## trigonal K₂PdF₆ (space group P3̄m1)
r2SCAN meta-GGA results
percent change of axes for 1 percent of volume (a): 0.26
percent change of axes for 1 percent of volume (c): 0.47